Within RPA@r²SCAN, SnSb2As in Pmm2 (remark: doubtful: the cell and its end members may not have kept one structure) is found to have an energy of mixing from SnSb3 and SnAs3 in the Pmm2 structure of 6.706 meV/atom.